DFT results

| compound | space group | system | functional | remark | E_seg per Ir atom (bulk → relaxed cleavage surface, negative values weaken cohesion) [eV] | relative change in relaxed cleavage energy compared with the pristine crystal [%] |
|---|---|---|---|---|---|---|
| Mo | Im-3m | brittle cleavage along a (100) sheet of Ir solutes occupying Mo lattice sites, 2.52 Ir per nm² or 1 per 4 primitive cells of the plane, neutral cell, cut between atomic planes 1.58 Å apart | r²SCAN | this method missed its lab check; r2SCAN probably overstates the clean faces' magnetism | -1.54 | -9.1 |